{"formula": "V_Si near the pseudomorphic Ge/Si(001) interface", "case": "Δz = 0.7 Å into Si from interface 1, bonded to 2 Ge, 2 Si", "xc": "HISS", "remark": "one site in one model; shallow levels aren't counted; a nearby site is lower; a lower state of another sort isn't counted", "thermodynamically stable charge state with the Fermi level at the Ge valence band maximum [e]": -1, "defect charge state with the Fermi level at the Ge conduction band edge [e]": -2}